DFT results

| Compound | Symmetry | Case | Theory | Remark | Result |
|---|---|---|---|---|---|
| amorphous InGaZnO4 | - | Ga atom (bonded to 4 O; 3.57 Å from the defect) at interstitial H (charge +1; as a hydroxyl; nearest metals Ga at 2.4 Å, Ga at 2.6 Å, In at 2.7 Å, In at 2.8 Å and In at 2.8 Å) | r²SCAN | such values missed their lab check; a learned potential made the glass | C_Q(⁷¹Ga) -14.8 MHz; η (EFG) 0.69 |
| cubic TiRh3 | Pm-3m, cubic | - | r²SCAN | not checked against measurements | total EPC strength λ 0.424; λtr 0.438; ω_log 20.5 meV |
| the reaction CH3C(C)C(CH3)CHO* → CH3C(C)C(CH3)CO* + H* on Ru(10-15) | - | - | harmonic transition-state theory on r2SCAN+rVV10//rev-vdW-DF2 | the same calculation in rev-vdW-DF2 missed its lab check on barriers | lg(k_fwd/s⁻¹) at 200 °C 8.0; lg(k_fwd/s⁻¹) at 300 °C 8.9; lg(k_fwd/s⁻¹) at 400 °C 9.6; log10 kb (s⁻¹ per site, unit coverages) at 300 °C 3.4 |
| MoF(ad) + H(ad) → Mo(ad) + HF(ad) on Mo(111) | - | - | harmonic transition-state theory on r2SCAN+rVV10//rev-vdW-DF2 | the same calculation in rev-vdW-DF2 missed its lab check on barriers; the saddle is only one stage's, and another may be higher; DFT didn't follow the whole path | log10 of the forward rate coefficient in s⁻¹ per surface site at 200 °C, for unit coverages of the reactants -10.6; log10 of the forward rate coefficient in s⁻¹ per surface site at 300 °C, for unit coverages of the reactants -6.4; log10 of the forward rate coefficient in s⁻¹ per surface site at 400 °C, for unit coverages of the reactants -3.4; log10 kb (s⁻¹ per site, unit coverages) at 300 °C 11.0 |
| amorphous SiO2 with 4.1 OH per nm² | - | reaction SiMe(NMe2)3 → SiC7H21N3(H)* (in which the surface's O-H bond parts, with what it took from the surface in brackets; SiMe(NMe2)3 = tris(dimethylamino)(methyl)silane), 1.45 nm² cell, gas at 10 Pa | transition-state theory on r2SCAN+rVV10 | this method missed its lab check on sticking probabilities; one patch of a glass that a learned potential made; the adsorbed and transition states count from slightly different forms of the surface; the product can fall back, so it assumes a further step that takes 1 s; the reference surface relaxed to a lower form; the slab has a lower form | log10 of the site-normalized net reaction rate in s⁻¹ at 150 °C, with competing channels neglected -0.1; log10 of the site-normalized net reaction rate in s⁻¹ at 250 °C, with competing channels neglected -3.0; log10 of the site-normalized net reaction rate in s⁻¹ at 350 °C, with competing channels neglected -5.0; log10 of the site-normalized net reaction rate in s⁻¹ at 450 °C, with competing channels neglected -6.5 |
| beta-Si3N4 | - | migration of the hafnium interstitial, path: the lowest for long-range travel along one line, charge +2 | HSE06 | the supercell may bias an open shell's anisotropy; not checked against measurements | lowest principal value of the elastic dipole difference, saddle point minus orientation-averaged ground state (positive = expansive) -6.2 eV; ΔP2 (ΔP1 ≤ ΔP2 ≤ ΔP3), principal values of the saddle-point elastic dipole minus the orientation-averaged ground-state dipole, positive = expansive -3.2 eV; largest principal value of the saddle-point elastic dipole tensor relative to the orientationally averaged ground-state dipole tensor (positive for lattice expansion) 6.3 eV |
| H-covered Si(001)-2×1 with unrebonded SB steps | - | reaction SiH3(g) + H* → SiH4(g) (abstraction by a radical) at a surface Si atom at a step's edge, 4.73 nm² cell | rev-vdW-DF2//r2SCAN+rVV10 | not checked against measurements | reaction energy from separated reactants to separated products -0.55 eV; reaction energy excluding product desorption (separated reactants to adsorbed products) -0.76 eV; desorption energy E_des (gaseous product) 0.22 eV |
| bare a-HfO2 | - | ligand transfer O* + COF2 → O-COF* + F*, which hands F to a top Hf atom (originally bonded to 5 O), 1.19 nm² cell | r2SCAN+rVV10 | one patch of a glass that a learned potential made | difference in zero-point energy between the transition state and the adsorbed state (TS minus adsorbed) -0.01 eV; ΔZPE‡ (separated reactants → TS) 0.06 eV; ZPE correction to E_ads before reaction 0.07 eV; ZPE correction to the reaction energy (separated reactants → product) 0.06 eV |
| *CH3N(C)CH2CH(CH3)O + *O → *CH3N(C)CH2CH(CH2)O + *OH on Ni(111) | - | - | rev-vdW-DF2 | - | dTS(C-H), breaking bond 1.52 Å; H–O distance in the transition state, forming bond 1.16 Å; magnitude of the TS imaginary frequency with the slab atoms held fixed 1120 cm^-1; Bader charge on the adsorbate in the transition state (net) -1.54 e; ΔZPE‡ (forward) -0.18 eV |
| clean W(110) surface | - | reaction [C2H5S]* + Hf(NMe2)4 → NMe2* + [C2H5S]Hf(NMe2)3 (Hf(NMe2)4 = tetrakis(dimethylamido)hafnium) at a full inhibitor layer of diethyl sulfide (bound by Et2S → C2H5S* + C2H5*; 2.7 per nm²), less one molecule per cell,, 1.48 nm² cell | rev-vdW-DF2//r2SCAN+rVV10 | not checked against measurements | ΔE_rxn (separated reactants → adsorbed products) 0.17 eV; reaction energy from the separated reactants to the separated products 0.90 eV |
| amorphous In-Ga-O with In:Ga = 1:2 | - | O atom (bonded to 3 Ga at 1.82 to 1.89 Å), defect-free, quenched sample 1 | r²SCAN | such values missed their lab check; a learned potential made the glass | ¹⁷O C_Q 4.96 MHz; η (EFG) 0.37 |
| SiCl3N(CH3)2 adsorbed on the Si-terminated TaSi2(10-12) surface | - | - | detailed balance with unit sticking on r2SCAN+rVV10//rev-vdW-DF2 | the same calculation in rev-vdW-DF2 missed its lab check on binding energies | log10(kd/s⁻¹) for desorption at 200 °C 10.5; log10(kd/s⁻¹) for desorption at 300 °C 11.7; log10(kd/s⁻¹) for desorption at 400 °C 12.5 |
| cubic Ir | Fm-3m, cubic | self-supporting film (orientation (100), thickness 4.04 nm), 21 atomic layers, 300 K, current along [001] | PBEsol on rescaled r2SCAN geometries | not checked against measurements; a lower magnetic state may have been missed | ballistic conductance per unit width for a Fermi level shift of -0.2 eV 88.5 G₀/nm; ballistic conductance per unit width for a Fermi level shift of -0.1 eV 90.0 G₀/nm; ballistic conductance per unit width for a Fermi level shift of +0.1 eV 93.5 G₀/nm; ballistic conductance per unit width for a Fermi level shift of +0.2 eV 94.6 G₀/nm |
| polar orthorhombic (Pca21) HfO2 with Ce on 6.25% of the cation sites | - | (001) film at -2% biaxial strain, one quasi-random Hf30Ce2O64 cell, single domain, axis 1 the long one and 3 along the polarization as counted from fluorite | r2SCAN+rVV10 | not checked against measurements | stiffness coefficient C44 99 GPa; stiffness coefficient C55 105 GPa; stiffness coefficient C66 152 GPa |